Simulation summary

Within LDA, rhombohedral Sc$_4$HfAl$_2$ [R-3m] is found to have a density of states N(E) averaged over approximately E$_F$ ± 0.2 eV of 1.190 states/eV per atom.

A sheet of rhombohedral Zr$_3$TaTe$_8$ [R-3m] (2-layer slab) was studied in HSE06+D3(BJ) (remark: doubtful), where its density of states N(E) averaged over approximately E$_F$ ± 0.2 eV equals 0.327 states/eV per atom.

Within vdW-DF-cx, the (101) surface of tetragonal Ba$_3$Cu$_2$O$_6$ [I4/mmm] (d$_{slab}$ = 11.5 Å) is found to have a density of states N(E) averaged over approximately E$_F$ ± 0.2 eV of 0.770 states/eV per atom.

Within BEEF-vdW, the (110) surface of FeRhAl2 [P4/mmm] (4.1 Å film) is found to have a density of states N(E) averaged over approximately E$_F$ ± 0.2 eV of 0.547 states/eV per atom, a spin polarisation in the vicinity of the Fermi level of -8.35 % and a maximum local spin moment of 2.250 μ_B.

Within WC, the (11-20) surface of trigonal Sr$_2$NiCu$_3$Si$_2$ [P3m1] (d$_{slab}$ = 6.1 Å) is found to have a density of states N(E) averaged over approximately E$_F$ ± 0.2 eV of 0.679 states/eV per atom.

Within HSE06, the (001) surface of Mg5In2Sn2 [C2/m] (12.4 Å film) is found to have a density of states N(E) averaged over approximately E$_F$ ± 0.2 eV of 0.336 states/eV per atom.

The (100) surface of orthorhombic Ni$_3$Cu [Imm2] (d$_{slab}$ = 4.9 Å) was studied in r²SCAN, where its density of states N(E) averaged over approximately E$_F$ ± 0.2 eV equals 0.825 states/eV per atom, its spin polarisation in the vicinity of the Fermi level equals -65.66 % and its maximum local spin moment equals 0.898 μ_B.

Within HSE06, the (10-10) surface of hexagonal La$_3$CSb [P6$_3$/mmc] (d$_{slab}$ = 18.1 Å) is found to have a density of states N(E) averaged over approximately E$_F$ ± 0.2 eV of 0.841 states/eV per atom.

Within PBEsol+SOC, rhombohedral WCo [R-3m] is found to have a density of states N(E) averaged over approximately E$_F$ ± 0.2 eV of 1.150 states/eV per atom, a maximum local spin moment of 0.684 μ_B and a largest magnitude of the atomic orbital moment μ$_L$ of 0.060 μ_B.

The (100) surface of tetragonal YCoSi [P4/nmm] (d$_{slab}$ = 7.8 Å) was studied in LDA, where its density of states N(E) averaged over approximately E$_F$ ± 0.2 eV equals 0.655 states/eV per atom.

Within LDA, the (110) surface of tetragonal Y$_4$NbN$_5$ [I4] (d$_{slab}$ = 5.3 Å) is found to have a density of states N(E) averaged over approximately E$_F$ ± 0.2 eV of 0.627 states/eV per atom.

The (11-20) surface of rhombohedral TiW$_6$ [R-3] (d$_{slab}$ = 17.6 Å) was studied in PBEsol, where its density of states N(E) averaged over approximately E$_F$ ± 0.2 eV equals 0.648 states/eV per atom.

The (100) surface of orthorhombic BaIr$_2$In$_5$ [Immm] (d$_{slab}$ = 6.5 Å) was studied in r²SCAN, where its density of states N(E) averaged over approximately E$_F$ ± 0.2 eV equals 0.499 states/eV per atom.

tetragonal Au$_2$Al [I4$_1$/amd] was studied in LDA, where its density of states N(E) averaged over approximately E$_F$ ± 0.2 eV equals 0.308 states/eV per atom.

The (101) surface of ZrTa5Nb4 [P4/mmm] (9.7 Å film) was studied in vdW-DF3-opt1, where its density of states N(E) averaged over approximately E$_F$ ± 0.2 eV equals 1.131 states/eV per atom.

Within PBEsol, monoclinic Cr$_3$Rh$_4$ [C2/m] is found to have a density of states N(E) averaged over approximately E$_F$ ± 0.2 eV of 1.159 states/eV per atom.